{"compound": "γ-Ge3N4", "space_group": "Fd-3m", "system": "W substituting for Ge (6-fold site), 1 in 24", "method": "r2SCAN", "a [Å]": 8.247, "average of the 6 shortest interatomic distances from the doping site [Å]": 2.070, "change in average atomic volume [%]": 1.152}
{"compound": "YSc5InN7", "space_group": "R3m, No. 160", "method": "r2SCAN", "a [Å]": 3.247, "c lattice constant [Å]": 55.27}
{"compound": "Ni2ZrSnO6", "space_group": "R3, No. 146", "method": "r2SCAN", "remark": "not the ground state", "a [Å]": 5.221, "c lattice constant [Å]": 14.18}
{"compound": "RhCu3Al6", "space_group": "P3m1, No. 156", "system": "Ga_Al (site 1 of 6), sublattice concentration 1/18", "method": "r2SCAN", "a [Å]": 4.138, "c lattice constant [Å]": 9.976, "average of the 11 shortest interatomic distances from the doping site [Å]": 2.769, "change in average atomic volume [%]": 0.009}